Computed values

Within HSE06, AlKS2 (space group I-42d) (in the unit cell of KAlSe2) is found to have a computed smallest direct gap of 4.205 eV.
Nb4Rh4Ga2BiSb (space group I-4) was studied in HSEsol, where its computed smallest direct gap equals 0.975 eV, its hole mass (harmonic mean over directions) equals 0.432 m_e, its shear modulus (Hill average) equals 76.21 GPa, its Young's modulus (Hill average) equals 201.4 GPa, its elastic constant C11 equals 276.7 GPa and its elastic constant C12 equals 145.0 GPa.
Within HSE06, AlAsHgSe (space group R3m) is found to have a computed smallest direct gap of 1.098 eV.
Within PBE0, half-Heusler CoSbTi ((001) biaxial strain, ε∥ = +2.4%, ε⊥ = 0) is found to have a computed smallest direct gap of 3.108 eV.